First-principles data

tetragonal Ag2MgGeS4 in I-42m was studied in r²SCAN+D3(BJ), where its calculated energy band gap equals 1.34 eV.
Within WC, rhombohedral ZnMgSeTe in R3m is found to have a calculated energy band gap of 1.43 eV.
Within hybrid DFT (HSE06), NbW2CN2 in Amm2 is found to have a calculated energy band gap of 0.00 eV.
Within PBEsol+DMFT, tetragonal CuV2ZrN in P4/mmm is found to have a calculated energy band gap of 0.00 eV.
Within revTPSS, cubic TaAlPb2O6 in Fm-3m is found to have a calculated energy band gap of 2.64 eV.
tetragonal AgY2In in P4/mmm was studied in hybrid DFT (HSE06), where its calculated energy band gap equals 0.00 eV.
orthorhombic Pb3Rh5 in Cmmm was studied in hybrid DFT (HSE06), where its calculated energy band gap equals 0.00 eV.
monoclinic CdZnHgSe3 in Cc (uniaxially strained by +2% along [010]) was studied in TASK, where its calculated energy band gap equals 1.26 eV.
orthorhombic InLuYF7 in Amm2 was studied in HISS, where its calculated energy band gap equals 5.45 eV.
rhombohedral WTi2C2 in R3m was studied in hybrid DFT (HSE06), where its calculated energy band gap equals 0.00 eV.
Within vdW-DF3-opt1, Y6P3Te2S in C2/m is found to have a calculated energy band gap of 0.00 eV.
Mo5S6Se4 in Cm was studied in HSE06+D3(BJ), where its calculated energy band gap equals 1.42 eV.
wurtzite InSb was studied in DFT (r2SCAN) (remark: doubtful: the gap is so narrow that the bands may be crossed or inverted), where its calculated energy band gap equals 0.05 eV. Experimentally, InSb (sphalerite, F-43m) has a band gap of 0.18 eV (at Γ).
Within revPBE0, rhombohedral ZrBi2ZnO6 in R3 is found to have a calculated energy band gap of 4.99 eV.
monoclinic Tl2YLaTe2S2 in P2/m was studied in hybrid DFT (HSE06), where its calculated energy band gap equals 1.15 eV.
trigonal AlBaP2O8 in P-3m1 was studied in DFT (LDA), where its calculated energy band gap equals 0.00 eV.
LaTi2Si2N in I4/mmm (on the lattice of LaRu2Si2N) was studied in HISS, where its calculated energy band gap equals 0.00 eV.
Rh3Al in P4/mbm was studied in DFT-PBEsol, where its calculated energy band gap equals 0.00 eV.
Within r²SCAN+D4, rhombohedral Zn2Cd2Be3S7 in R3m is found to have a calculated energy band gap of 2.25 eV.
Within DFT-PBEsol, rhombohedral Bi2CdK4 in R-3m is found to have a calculated energy band gap of 0.39 eV.
Within vdW-DF2, monoclinic RuTi2Si2 in C2/m is found to have a calculated energy band gap of 0.00 eV.
Within WC, tetragonal BiZrY in P4/nmm is found to have a calculated energy band gap of 0.00 eV.
trigonal Cd3MgS3Se in P3m1 (under an applied pressure of 2 GPa) was studied in DFT (r2SCAN), where its calculated energy band gap equals 1.60 eV.
Within EV93, rhombohedral HfGa2MgO6 in R3 is found to have a calculated energy band gap of 4.12 eV.